DFT results

formula	space group	theory	a-axis lattice constant [Å]	lattice parameter c [Å]	theoretical density [g/cm3]	mean NN distance [Å]
tetragonal InAl2NAs2	I-4m2	DFT (PBEsol)	3.841	15.43	4.854	2.254